hydroxyl-terminated α-Al2O3(0001) at a bridging OH coverage of 15.3 nm⁻², surface O atom (bonded to 2 Al, and to W of the adsorbate; accepting an H bond from O; level with the adsorbate-free surface's top heavy atom) beside the adsorbed product of the step O-H* + W(NtBu)2(NMe2)2 → O-W(NtBu)2(NMe2)* + HNMe2, adsorption density 0.73 nm⁻² by r2SCAN on r2SCAN+rVV10 geometries (remark: the product may have lower forms) => atoms-in-molecules (AIM) charge on O in the ground state -1.46 e, atoms-in-molecules (AIM) charge on O with the core vacancy present and its charge counted -0.87 e
GeO2/Ge(001) interface, O atom (bonded to 2 Ge at 1.73 to 1.75 Å with an angle of 129°; 2.7 Å from the defect's centre; 4.0 Å into the amorphous GeO2 from the interface) at an O vacancy (charge 0; 1.5 Å into the amorphous GeO2 from the interface) in a stack by HSE06 ΔSCF (remark: atoms' shifts narrowly missed their lab check; one small model of the interface) => XPS binding-energy shift of O 1s from the same atom's defect-free value -0.51 eV
2H-MoTe2 (space group P63/mmc), Gd on Mo's site by r2SCAN+rVV10 with HSE06 band edges (remark: the carriers may be the host's own; this method missed its lab check; 4f levels left out) => (0/-1) thermodynamic transition level above the valence band edge 0.47 eV, (0/-1) thermodynamic transition level below the conduction band edge 0.72 eV, (-1/-2) thermodynamic transition level above the valence band edge 0.78 eV, (-1/-2) thermodynamic transition level below the conduction band edge 0.41 eV
4H-carborundum (space group P63mc), Al-F pair (Al_Si–F_i), 4H polytype, charge 0, on the Si site with 4 C at 1.88 to 1.89 Å, atom: Al with 1 F at 1.72 Å, 3 C at 1.92 to 1.95 Å and 3 Si at 2.62 to 2.64 Å, part of the defect by PBEsol ΔSCF on r2SCAN geometries (remark: such values missed their lab check, which had only other elements) => Al 2p XPS chemical shift vs. Al on the Si site (q = -1) 1.16 eV
bare Cu(100), F atom (bonded to 2 Cu of the surface) of adsorbed atomic F, coverage 0.99 per nm² by r2SCAN+rVV10 => r(F_ads–Cu_surf) 1.94 Å, vertical distance above the highest heavy atom of the adsorbate-free surface 1.5 Å
amorphous In-Ga oxide (In:Ga = 1:5), Ga atom (bonded to 4 O; to 5 O without the defect; 2.31 Å from the defect) at an O vacancy with two H 4.2 and 7.2 Å away (charge +2; as one H on metal and a hydroxyl; the missing O was bonded to 3 Ga; the metals nearest to the vacant site are Ga at 1.9 Å, Ga at 2.2 Å, Ga at 2.3 Å, Ga at 3.0 Å and Ga at 3.0 Å) by LAK on r2SCAN geometries (remark: such values missed their lab check; a learned potential made the glass) => ⁷¹Ga quadrupolar coupling constant C_Q 30.5 MHz
ligand-exchange pathway from Sn(CH3)4 + SiCl(CH3)3 to Sn(CH3)3Cl + Si(CH3)4 in the gas phase by transition-state theory with Eckart tunneling on PW6B95-D3(BJ)//ωB97X-D3(BJ) (remark: not checked against measurements) => log10 rate constant (cm3 molecule-1 s-1, 100 °C, high-P limit) -42.0, log10 rate constant (cm3 molecule-1 s-1, 200 °C, high-P limit) -36.3, log10 rate constant (cm3 molecule-1 s-1, 300 °C, high-P limit) -32.6, log10 rate constant (cm3 molecule-1 s-1, 400 °C, high-P limit) -29.9
surface reaction AlCl3(ads) + NiCl2(ads) → AlCl4(ads) + NiCl(ads) on Al-terminated NiAl(100) by RPBE//rev-vdW-DF2 (remark: this method puts whole depositions too far uphill) => energy of reaction with all species adsorbed separately 0.32 eV
PtAl2 (space group Fm-3m), fluorite-type structure, under a constant hydrostatic pressure of 4 GPa, in tension along [111], other stresses relaxed, stress and strain counted from the hydrostatic state by r²SCAN (remark: past the first instability in r2SCAN) => volume change at 15% tensile strain 3.0 %, volume change at 17.5% tensile strain 3.4 %, volume change at 20% tensile strain 3.9 %, volume change at 22.5% tensile strain 4.7 %, volume change at 25% tensile strain 5.5 %, volume change at 27.5% tensile strain 6.5 %
a free-standing (111) film of 6 cation layers cut from polar orthorhombic (Pca21) HfO2, polar axis c, with 1 × (OH⁻ added on the positive face and H⁺ added on the negative face), doped with 2 La for Hf and 1 O vacancy per 45 Å² cell, dopants in the outermost cation layer at the polarization's positive face by r2SCAN+rVV10 (remark: not checked against measurements) => average change in bond vectors upon doping, cation layer 1 counted from the polarization-positive face 0.53 Å, average change in bond vectors upon doping, cation layer 2 counted from the polarization-positive face 0.12 Å, average change in bond vectors upon doping, cation layer 3 counted from the polarization-positive face 0.03 Å, average change in bond vectors upon doping, cation layer 4 counted from the polarization-positive face 0.01 Å, average change in bond vectors upon doping, cation layer 5 counted from the polarization-positive face 0.00 Å, average change in bond vectors upon doping, cation layer 6 counted from the polarization-positive face 0.00 Å
monoclinic hafnium dioxide (space group P21/c), Lu-Sn pair (Lu_Hf–Sn_Hf), ground-state configuration in each charge state by DD-r2SCAN (remark: the supercell may bias an open shell's anisotropy; not checked against measurements) => formation energy sensitivity to equibiaxial tensile strain in the (001) plane for the defect with charge 0, ∂E_form/∂ε -73 meV/%, ∂E_form/∂ε for [100] uniaxial loading with free lateral relaxation, tensile strain positive, charge 0 -27 meV/%
Mg diffusion along the Σ11 (113)[1-10] symmetric tilt grain boundary in fcc Rh by r²SCAN (remark: this method missed its lab check) => ΔE for moving the solute from its most stable bulk Rh site to the segregation site (negative = downhill) -0.20 eV
TiSi2 (titanium disilicide) (space group Fddd), randomly placed Ga atoms on Si sites, 4% of Si sites, equivalent to 2.9 per 100 total lattice sites by LDA on PBEsol geometries => DOS at E_F 0.41 states/(eV atom)
interstitial O near the interface of HfO2 on GaN(0001), 1.0 Å into the amorphous HfO2 from interface 1, the Ga face, (0001), of GaN against HfO2, bonded to 2 Ga + 1 N at charge +2, bonded to 1 Ga + 2 Hf at charge -2 by HSE06 (remark: one site in one model; a metastable level; the defect moves or rebonds away from this site; its depth differs with its charge; this method missed its lab check; includes rebonding) => vertical charge transition level above the GaN VBM (charge +1 → 0) 2.29 eV, E_rel (q: +1 → 0, after the vertical transition) 1.82 eV, ΔQ (+1/0) 19.8 amu^½ Å
N6 Ta5 (space group P63/mcm), interstitial C (C_i) diffusion, ground state C on an N site with that N atom ejected, highest saddle for diffusion in the (001) plane, C coordinated by 2 N and 3 Ta by r²SCAN (remark: the real crystal is probably full of vacancies, unlike this ideal one) => partial charge on carbon from Bader analysis -0.96 e, V_Bader(C) 8.4 Å3
Si on Ga's site with added H near the interface of Si3N4 on the polar faces of GaN, distance from interface 1 0.8 Å, within GaN, (0001) Ga-face in contact with Si3N4 by HSE06 (remark: one site in one model; shallow levels aren't counted; its depth differs with its charge) => thermodynamically stable charge state for E_F at the GaN valence band maximum 2 e, q(E_F = E_CBM), GaN 0.00 e
gaseous ZnHPh, name: hydrido(phenyl)zinc by binary-encounter-Bethe (BEB) theory on G0W0 levels//ωB97X-D3(BJ) (remark: this method missed its lab check) => peak electron-impact total ionization cross section (TICS) 17.4 Å²
CuAu-I GaAlAs2, Ga-site Sr (Sr_Ga), atomically ordered alloy by r²SCAN => N_unpaired (q = 0) 1, N_unpaired (q = -1) 0.0
amorphous In-Ga-Zn oxide (In:Ga:Zn = 2:1:3), Zn atom (bonded to 4 O; to 5 O without the defect; 2.57 Å from the defect) at an O vacancy (charge +2; the missing O was bonded to 1 In and 3 Zn; nearest metals Zn at 1.9 Å, Zn at 2.1 Å, In at 2.5 Å, Zn at 2.6 Å and Zn at 3.1 Å) by LAK on r2SCAN geometries (remark: such values missed their lab check; a learned potential made the glass) => nuclear quadrupole coupling constant C_Q of ⁶⁷Zn 18.9 MHz
Al3 Ru2 (space group I4/mmm), randomly placed Ru atoms on Al sites, 12.0 per 100 lattice sites, i.e. 20% of the Al sublattice, ferromagnetic initialization by PBEsol (remark: a cell changed shape, which a film might not allow) => typical nearest-neighbor distance d(Al–Al) 2.72 Å, typical shortest Al–Ru distance for each Al atom 2.51 Å, typical nearest-neighbor distance d(Ru–Ru) 2.61 Å
SiMe3Cl adsorbed on α-quartz SiO2(10-10) with 7.6 vicinal silanols per nm², coverage 0.76 × 10¹⁴ cm⁻², molecular state by HSE06-D3//r2SCAN+rVV10 (remark: the same calculation in r2SCAN+rVV10 missed its lab check) => adsorption energy, negative when adsorption is favourable -0.49 eV
InGaZnO4 (amorphous, surface OH: 6.9 nm⁻²), band of the Al-Cl stretch of Cl bonded to Al (one mode per cell) at the reacting site before the step O-H* + O-AlCl2* → (O)2AlCl* + HCl (earlier: AlCl3 monomer binds at O-H and loses Cl as HCl), cell area 1.2 nm² by PBEsol (remark: not checked against measurements; one small patch, and a learned potential made the glass; other bonds also changed, which the equation doesn't show; rough, from few k-points) => infrared intensity per cell, sum of the two in-plane polarizations 7.8 km/mol
ligand-exchange pathway from WOF4 + BCl3 to WOClF3 + BCl2F in the gas phase by transition-state theory with Eckart tunneling on PW6B95-D3(BJ)//ωB97X-D3(BJ) (remark: not checked against measurements) => log10 rate constant (cm3 molecule-1 s-1, 100 °C, high-P limit) -17.1, log10 rate constant (cm3 molecule-1 s-1, 200 °C, high-P limit) -16.6, log10 rate constant (cm3 molecule-1 s-1, 300 °C, high-P limit) -16.2, log10 rate constant (cm3 molecule-1 s-1, 400 °C, high-P limit) -16.0
WSi2 (tungsten silicide) (space group I4/mmm), free-standing 1.14 nm thick (110) film, thickness: 5 atomic layers, top-side adsorbate: ordered O at 5.6 atoms/nm², temperature: 300 K, transport direction: [1-1-1] by RPBE on rescaled r2SCAN geometries (remark: not checked against measurements) => ballistic conductance per unit width at E − E_F = -0.2 eV 6.44 G₀/nm, ballistic conductance per unit width at E − E_F = -0.1 eV 6.06 G₀/nm, ballistic conductance per unit width at E − E_F = +0.1 eV 4.88 G₀/nm, ballistic conductance per unit width at E − E_F = +0.2 eV 4.68 G₀/nm